| Crystal | Symmetry | Theory | Mean distance from K to its 15 nearest neighbours [Å] | Mean distance from Cs to its 15 nearest neighbours [Å] |
|---|---|---|---|---|
| ordered Cs<sub>0.5</sub>K<sub>1.5</sub>AgBi | No. 6 | PBE | 4.099 | 4.098 |